DFT results

Zr4CuAu in P4/mmm by r2SCAN => wavelength of the reflectance dip 600 nm, reflectance R(λ_dip) 55 %
Pd4Pt5Zn in P4/mmm by r2SCAN => avg. Bader charge (Pd) 0.13 e, avg. Bader charge (Pt) -0.24 e, avg. Bader charge (Zn) 0.68 e